Computed values

ordered Rb0.5K0.5Se0.5S0.5 in P3m1, trigonal by MACE-MPA-0 (machine-learned potential) -> Voigt–Reuss–Hill shear modulus 8.27 GPa, E_VRH 21.03 GPa, elastic stiffness coefficient c11 30.05 GPa, elastic stiffness coefficient c12 15.23 GPa, elastic stiffness coefficient c13 5.26 GPa, elastic stiffness coefficient c33 27.82 GPa
BaPbTe2 in R-3m, rhombohedral by r2SCAN -> compression modulus 36 GPa